At the LDA level, A15 V3Sn (Pm-3n) shows a density of states within about 0.4 eV of the Fermi energy of 1.411 states/eV per atom.
At the r²SCAN level, MgScNO (P4/mmm) shows a calculated bandgap energy of 1.27 eV.
According to r²SCAN, Sc at the La position in AlLaPd4 (Cmmm) (1 out of 6) has a unit-cell parameter a of 5.597 angstrom, a lattice parameter b of 8.665 angstrom, a c lattice constant of 4.434 angstrom, an average nearest-neighbor distance at the 18-coordinate dopant site of 3.283 angstrom and a relative change in volume per atom of -1.377 %.
At the r²SCAN level, a neutral Sc antisite on the Hf site in Hf2N3Sc2 (P-1) (pure-element reservoirs, 28-atom supercell) shows an E_form of -0.47 eV.
At the TM level, S at the P position (site 1 of 3) in As3NbP3Ta5 (P3m1) (1 out of 9) (remark: doubtful: it includes the strain energy of another functional's geometry) shows a substitution energy E_sub of -0.10 eV.
According to HSE12, a film, in (100) orientation, of Ag2Pd5Sc (thickness ≈ 8 Å, indexed as {110} in the underlying tetragonal cell) has a density of states within about 0.2 eV of the Fermi energy of 0.226 states/eV per atom.
According to PBEsol, Se at the Te position in Cs2F4OTe (Cmcm) (1 out of 4) has a calculated largest spacing between adjacent energy levels near the Fermi level of 5.000 eV and a calculated HOMO-LUMO gap of 5.000 eV.
At the PBEsol level, Cs2O4U (I4/mmm) shows a volume per atom of 20.2 Å³/atom.
At the HSE06 level, As substituting for Sn in TaNbSn4 (I4/mcm) (1 in 16) shows a substitution energy E_sub of -0.36 eV.
According to MS1, Sr2AlGeAs (P-1) has a calculated largest spacing between adjacent energy levels near the Fermi level of 0.410 eV and a calculated HOMO-LUMO gap of 0.410 eV.
According to r2SCAN+D3(BJ), Sn substituting for In in InGaPSb (P3m1) (11.1% Sn) has a density of states within about 0.4 eV of the Fermi energy of 0.170 states/eV per atom.
At the PBEsol level, Se at the O position in LuMoO6Ra2 (I4/mmm) (1 out of 18) (remark: doubtful: the cell isn't fully relaxed) shows a density of states within about 0.4 eV of the Fermi energy of 0.393 states/eV per atom.
At the LDA level, neutral interstitial H in F5Pd (C2/c) (36-atom cell, Pd-rich growth conditions) (remark: doubtful: it includes the strain energy of another functional's geometry) shows an E_form of -3.45 eV.
At the EV93 level, NiO5Ti2(001) (Cmcm) (film 9.8 angstroms in thickness) shows a net spin moment of 0.25 μB/atom.
At the HLE16 level, MnZn2O3 (Cc) shows a largest atomic spin magnetic moment of 4.588 μB.
At the HSE06 level, a film, in (100) orientation, of GeSbTa (thickness ≈ 7 Å, indices referred to the ordered cell, V substituted for the outermost Ta) shows a density of states within about 0.2 eV of the Fermi energy of 0.235 states/eV per atom, a degree of spin polarisation around EF of -76.57 % and a largest atomic spin magnetic moment of 2.102 μB.
According to MS2, Al3AsBP3(100) (Pmm2) (film 9.2 angstroms in thickness) has an electron affinity of 4.81 eV.
At the PBEsol+D3 level, GeO2(100) (Pnma) (film 7.2 angstroms in thickness) shows a VBM depth below vacuum of 6.37 eV.
At the r²SCAN level, AgCo2Cu(11-20) (R-3m) (film 7.7 angstroms in thickness) shows a density of states within about 0.2 eV of the Fermi energy of 0.575 states/eV per atom, a degree of spin polarisation around EF of -46.36 % and a largest atomic spin magnetic moment of 2.077 μB.
At the optB86b-vdW level, C3Hf2NV2 (C2/m) shows a density of states within about 0.4 eV of the Fermi energy of 0.381 states/eV per atom.
At the PBEsol level, BNiTa(001) (Cmcm) (film 9.1 angstroms in thickness) shows a workfunction of 4.51 eV.
At the PET-OMat-S (machine-learned potential) level, Cu6La2P3 (P-62m) shows a formation energy of -0.62 eV per atom.
According to r²SCAN, Bi2SY3(10-10) (P-3m1) (film 14.6 angstroms in thickness) (remark: doubtful) has a density of states within about 0.2 eV of the Fermi energy of 0.404 states/eV per atom.
According to PBEsol, a film, in (0001) orientation, of Mg3Sc3Y (with a thickness of about 13 Å, orientation given in the ordered crystal's own axes) has a workfunction of 3.72 eV.
At the r²SCAN level, Sn at the S position (site 2 of 3) in C3Cu2S3 (P-1) (1 out of 12) shows an average nearest-neighbor distance at the doped site of 2.166 angstrom and a relative change in volume per atom of 1.832 %.
At the PBEsol level, Ti at the Hf position in HfPd4Pt3 (C2/m) (1 out of 4) (remark: doubtful: it relaxed to a cell whose proportions differ from the given one's by over 8%) shows a substitution energy E_sub of 0.75 eV.
At the PBEsol level, Ag8InTe6 (P1) (dopant pair: middle) shows a shortest In–In distance of 4.670 angstrom.
According to r²SCAN, a neutral Ge-on-P antisite in IrGeP (Pmn21) (24-atom cell) has an average outward breathing displacement of the defect's nearest neighbours of 0.086 angstrom and a maximum host-atom displacement of 0.102 angstrom.
According to r2SCAN+rVV10, a two-dimensional structure of Br6GeMn2 (C2/m) (2 layers thick) has a me* of 1.28 mₑ.
At the TM level, the (110) surface of ScAuAg (I4mm) (7.4 Å film) (remark: doubtful: it includes the strain energy of another functional's geometry) shows a specific surface energy of 1.45 J/m2.
According to PBEsol, Cs2S4SrZn2 (C2/m) has a formation energy of -1.29 eV per atom.
At the WC level, Al3CoNb2(10-10) (P63/mmc) (film 8.9 angstroms in thickness) (remark: doubtful: it includes the strain energy of another functional's geometry) shows a specific surface energy of 2.23 J/m2.